When Sc substituting for Cu in chalcopyrite CuGaS2 (I-42d) (1 in 10) is calculated with r²SCAN (remark: doubtful), the total spin moment per cell is 1.926 μB.
When Li at the Si position (Li_Si) in silica (I-42d) (dopant: Li, 12.5%) is calculated with r²SCAN, the total spin moment per cell is 3 μB and the maximum local spin moment is 0.548 μB.
We ran r²SCAN on Ag at the Rh position (Ag_Rh) in Pt6RhMn (I4/mmm) (1 of 4 replaced) (remark: doubtful: a label or description may not fit the structure that was computed) and found that its total spin moment per cell is 3.648 μB.
When Ta at the Pt position (Ta_Pt) in platinum(II) sulfide (P42/mmc) (1 of 16 replaced) is calculated with PBEsol (remark: doubtful), the total spin moment per cell is 0.199 μB and the maximum local spin moment is 0.047 μB.
When Mo substituting for Sn (3-fold site) in Sn3O4 (P21/c) (1 in 12) is calculated with mTASK, the total spin moment per cell is 2 μB and the maximum local spin moment is 2.182 μB.
When a neutral Mg monovacancy (V_Mg) in Ag2MgSiS4 (I-42m) (calculated in a cell of 32 atoms) is calculated with TASK (remark: doubtful: the moment doesn't fit the electron count, so bands are partly filled on this k-mesh), the total spin moment per cell is 1.78 μB and the maximum local spin moment is 0.127 μB.
When Co at the Si position (Co_Si) in CdCu2SiS4 (Pmn21) (1 of 4 replaced) is calculated with PBEsol, the total spin moment per cell is 1 μB and the maximum local spin moment is 0.872 μB.
When a neutral Br monovacancy (V_Br) (14-fold site) in BaHBr2 (P2/m) (calculated in a cell of 32 atoms) is calculated with SOGGA, the total spin moment per cell is 1 μB and the maximum local spin moment is 0.022 μB.